According to PBEsol on r2SCAN geometries, a single added K atom in borophosphosilicate glass of composition B:P:Si = 3:2:14 (E_F at midgap) (remark: not checked against measurements; the glass is a bond-switching model) has an energetically favoured charge state of 1 e.

According to r2SCAN, an extra Li atom in hydrogenated amorphous silicon, with 10% H (Fermi level at mid-gap) (remark: not checked against measurements; a learned potential made the glass) has an energetically favoured charge state of 1 e.

According to HSE06 on r2SCAN geometries, Mg_i at the 30° Shockley partial in Si (Fd-3m, no. 227) (Burgers vector 1/6⟨112⟩, line along ⟨110⟩, glide plane (111), core structure: glide set, with its core atoms paired along the line, one defect per 15.4 Å of line) (remark: not checked against measurements) has a most stable charge state at the dislocation core with the Fermi level at mid-gap of 1 e, an equilibrium charge state q in the bulk for E_F = E_VBM + E_g/2 of 2 e, a (+2/+1) transition level above the bulk valence band maximum for the defect at the dislocation core of 0.50 eV, a (+1/0) transition level above the bulk valence band maximum for the defect at the dislocation core of 0.90 eV and an ε(+2/+1) − E_VBM in the bulk of 0.92 eV.

At the PBEsol on r2SCAN geometries level, an extra Na atom in amorphous Al3O3N (Fermi level at mid-gap) (remark: not checked against measurements; a learned potential made the glass) shows an energetically favoured charge state of 1 e.

At the DD-PBE0 on r2SCAN geometries level, interstitial Co in amorphous InGaZnO4 (E_F at midgap) (remark: not checked against measurements; a learned potential made the glass) shows an energetically favoured charge state of 2 e.

At the r2SCAN level, Mo interstitial in a-SiOCN with 11% H (E_F at midgap) (remark: not checked against measurements; the glass is a bond-switching model; no lower charge was tried) shows an energetically favoured charge state of 0.00 e.

According to r2SCAN, a single Zn impurity atom in low-density glassy SiO2 (E_F at midgap) (remark: not checked against measurements; the glass is a bond-switching model; no lower charge was tried) has an energetically favoured charge state of 0.00 e.

According to PBEsol on r2SCAN geometries, Rb dissolved interstitially in amorphous silicon nitride SiN:H with 20% H (E_F at midgap) (remark: not checked against measurements; the glass is a bond-switching model; the guest binds to a flaw of the glass in some cells) has an energetically favoured charge state of 1 e.

At the r2SCAN+rVV10 on r2SCAN geometries level, an extra Cd atom in organosilicate glass (SiCOH) with CH2 as a quarter of its bridges (Fermi level at mid-gap) (remark: not checked against measurements; the glass is a bond-switching model; no lower charge was tried) shows an energetically favoured charge state of 0.00 e.

At the DD-PBE0 on r2SCAN geometries level, an extra Na atom in organosilicate glass (SiCOH) with one methyl group to three Si (E_F at midgap) (remark: not checked against measurements; the glass is a bond-switching model) shows an energetically favoured charge state of 1 e.

At the PBEsol on r2SCAN geometries level, an interstitial Zn atom in hydrogenated amorphous carbon (a-C:H) containing 36 at.% H (E_F at midgap) (remark: not checked against measurements; the glass is a bond-switching model; no lower charge was tried) shows an energetically favoured charge state of 0.00 e.

According to PBEsol on r2SCAN geometries, interstitial Ge in amorphous Al2O3 (E_F at midgap) (remark: not checked against measurements; a learned potential made the glass; this method may prefer other sites) has an energetically favoured charge state of 2 e.

At the PBEsol on r2SCAN geometries level, an interstitial Co atom in fluorinated silicate glass (SiOF) containing 7% F (E_F at midgap) (remark: not checked against measurements; the glass is a bond-switching model) shows an energetically favoured charge state of 1 e.

According to r2SCAN+rVV10 on r2SCAN geometries, interstitial Zn in amorphous InGaZnO4 (E_F at midgap) (remark: not checked against measurements; a learned potential made the glass) has an energetically favoured charge state of 2 e.

According to DD-PBE0 on r2SCAN geometries, an extra Li atom in amorphous Al2O3 (Fermi level at mid-gap) (remark: not checked against measurements; a learned potential made the glass) has an energetically favoured charge state of 1 e.

According to DD-PBE0 on r2SCAN geometries, an extra Mg atom in amorphous TiO2 (Fermi level at mid-gap) (remark: not checked against measurements; a learned potential made the glass) has an energetically favoured charge state of 2 e.